{"formula": "MgZrPdAg", "sg": "F-43m", "xc": "SevenNet-0 (machine-learned potential)", "remark": "without LO-TO splitting", "highest Γ-point phonon frequency [cm-1]": 232}
{"formula": "Hf2TiRh", "sg": "P4/mmm", "xc": "DFT-PBEsol", "remark": "without LO-TO splitting", "highest Γ-point phonon frequency [cm-1]": 237}
{"formula": "KAlS2", "sg": "I-4m2", "xc": "DFT-PBEsol", "remark": "without LO-TO splitting", "highest Γ-point phonon frequency [cm-1]": 493}
{"formula": "Ga4AlP2As3", "sg": "R3m", "case": "-3% biaxial strain in the (0001) plane", "xc": "SevenNet-l3i5 (machine-learned potential)", "remark": "without LO-TO splitting", "highest Γ-point phonon frequency [cm-1]": 418}
{"formula": "MgAl2TiO6", "sg": "R3", "xc": "rigid-ion Morse (force field)", "remark": "without LO-TO splitting", "highest Γ-point phonon frequency [cm-1]": 851}
{"formula": "BiGa2Al3As6", "sg": "P3m1", "case": "at the lattice parameters of InGa2Al3As6", "xc": "PET-OMat-S (machine-learned potential)", "remark": "without LO-TO splitting", "highest Γ-point phonon frequency [cm-1]": 360}
{"formula": "TiPtSSe3", "sg": "Pm", "case": "biaxially strained by +1.5% in the (100) plane, cell otherwise fixed", "xc": "r2SCAN+D3(BJ)", "remark": "without LO-TO splitting", "highest Γ-point phonon frequency [cm-1]": 410}
{"formula": "InAu2Bi", "sg": "Pm", "case": "at 4 GPa", "xc": "DFT-PBEsol", "remark": "without LO-TO splitting", "highest Γ-point phonon frequency [cm-1]": 136}